[HSE06 ΔSCF on r2SCAN geometries] amorphous indium-zinc oxide (2:1 In:Zn), O atom (neighbours Zn at 1.99 Å (which has 4 O), In at 2.09 Å (5 O), In at 2.14 Å (5 O), In at 2.21 Å (6 O)), quenched structure 6, no defects (remark: not checked against measurements; a learned potential made the glass): ΔE_B(O 1s) with respect to the pristine-film O average = 0.09 eV
[r2SCAN ΔSCF on HSE06 geometries] a-Al2O3 on a-In3GaZn2O8, O atom (bonded to 2 Ga at 1.81 to 1.86 Å and 1 Zn at 1.96 Å; 4.5 Å from the defect's centre; 2.3 Å into the amorphous In3GaZn2O8 from the interface) at an O vacancy with added NH (charge 0; 1.1 Å into the amorphous In3GaZn2O8 from the interface) in a stack (remark: atoms' shifts narrowly missed their lab check; one small model of the interface): O 1s core-level shift with respect to the mean binding energy in the interior of a-In3GaZn2O8 without the defect = 0.37 eV
[LAK ΔSCF on r2SCAN geometries] amorphous indium-zinc oxide (1:1 In:Zn), O atom (neighbours Zn at 1.96 Å (which has 3 O), Zn at 1.98 Å (4 O), Zn at 2.17 Å (4 O), In at 2.18 Å (6 O); 2.78 Å from the defect) at interstitial H (charge -1; as H on metal; nearest metals Zn at 1.7 Å, In at 1.9 Å, Zn at 2.9 Å, Zn at 3.3 Å and Zn at 3.4 Å) (remark: not checked against measurements; a learned potential made the glass; usually not the lowest form at this charge; includes a lasting rearrangement of the glass; without the cell's charged background, about 0.2 eV higher per unit of positive charge): ΔE_B(O 1s) with respect to the pristine-film O average = 0.35 eV
[LAK ΔSCF on r2SCAN geometries] amorphous oxide with a metal composition of In:Ga:Zn = 5:1:6, O atom (of a hydroxyl; neighbours Zn at 1.96 Å (which has 4 O), Zn at 1.99 Å (4 O), In at 2.18 Å (4 O); H at 1.008 Å; 1.01 Å from the defect) at interstitial H (charge +1; as a hydroxyl; nearest metals Zn at 2.4 Å, Zn at 2.4 Å, In at 2.6 Å, Ga at 2.7 Å and In at 2.9 Å) (remark: a learned potential made the glass; without the cell's charged background, about 0.2 eV higher per unit of positive charge): ΔE_B(O 1s) with respect to the pristine-film O average = 2.07 eV